Simulation summary

Crystal  Symmetry  Case  Theory  Remark  Surface formation energy [J m-2]
(1 1 0)-oriented SrSnP surface  P4/nmm  thickness t = 9.2 Å  MACE-MPA-0 (machine-learned potential)  -  0.4
(1 0 0)-oriented TiMn₂Sn surface  Ama2  thickness t = 4.4 Å  PW91  doubtful: it includes the strain energy of another functional's geometry  1.2
(0 0 1)-oriented CaGe surface  Cmcm  thickness t = 3.9 Å  DFT (LDA)  -  1.0
CdMnTe2  R3m  (11-20) surface, 4.6 Å film  SevenNet-l3i5 (machine-learned potential)  not the ground state  0.2